Calculated properties

hexagonal Ta₂IrAl₃ in P6₃/mmc, (10-10) facet, film 4.4 angstroms in thickness
functional: DFT (PBEsol)
work function: 4.01 eV

Ba₂ZnIn, thin (110)-oriented layer, thickness ≈ 14 Å
functional: DFT (PBEsol)
work function: 2.68 eV